Calculated properties

harmonic transition-state theory on r²SCAN+rVV10//rev-vdW-DF2 gives CHCO* → CH* + CO* on Ir(100) (remark: the same calculation in rev-vdW-DF2 missed its lab check on barriers) a log10(kf/s⁻¹) at 200 °C of 8.5, a log10(kf/s⁻¹) at 300 °C of 9.4, a log10(kf/s⁻¹) at 400 °C of 10.0 and a log10 of the backward rate constant in site⁻¹ s⁻¹ at 300 °C and unit coverages of -4.5.
harmonic transition-state theory on optB88-vdW//rev-vdW-DF2 predicts that the surface reaction HCHO_ads → CH₂_ads + O_ads on Rh(111) with 3.0 × 10¹⁴ cm⁻² of preadsorbed CH₂CHCH₂ (supercell area of 1.01 nm²) (remark: the same calculation in rev-vdW-DF2 missed its lab check on clean surfaces' barriers) has a log10(kf/s⁻¹) at 200 °C of 2.2, a log10(kf/s⁻¹) at 300 °C of 4.1, a log10(kf/s⁻¹) at 400 °C of 5.5 and a log10 of the backward rate constant in site⁻¹ s⁻¹ at 300 °C and unit coverages of 2.3.